DFT results

Formula  Space group  System  Method  Remark  Result
intermetallic YScPd$_2$  No. 225  point defect Pd$_\text{Y}^{×}$, 32-atom simulation cell, with respect to the elemental phases  DFT-r2SCAN  doubtful  defect formation enthalpy ΔH$_f$ 0.78 eV
intermetallic HfTaAu  No. 129  -  optB86b-vdW  -  calculated electronic band gap 0.00 eV
zirconium titanium nitride ZrTiN  No. 12  -  r2SCAN-L  -  near-Fermi-level density of states (DOS, window half-width ≈ 0.2 eV) 0.820 states/eV per atom
zirconium niobium telluride ZrNb$_2$Te$_6$  No. 12  atomically thin sheet, 2-layer slab  HSE06+D3(BJ)  -  calculated electronic band gap 0.00 eV
CrO$_8$SbSc$_2$  No. 65  point defect Hf$_\text{Sc}$, 1 of 8 replaced  N12  doubtful: it includes the strain energy of another functional's geometry  ΔE$_{sub}$ -1.87 eV
HRhS$_2$  No. 31  atomically thin sheet, 1 ML  G0W0+BSE  -  E$_b$ (lowest direct exciton) 0.425 eV; E$_X$ (lowest bright state) 1.277 eV
scandium ruthenium germanide Sc$_6$Ru$_5$Ge  No. 71  (001) facet, film thickness 20.2 Å  optB88-vdW  doubtful: it includes the strain energy of another functional's geometry  surface energy σ 2.27 J m-2
ordered In$_{0.5}$Al$_{0.5}$Se  No. 2  (010) facet, film thickness 10.1 Å  DFT-PBEsol  -  average nearest-neighbor distance 2.533 Å; slab thickness d between the centres of the outermost atoms 8.464 Å; shortest nearest-neighbor distance 2.386 Å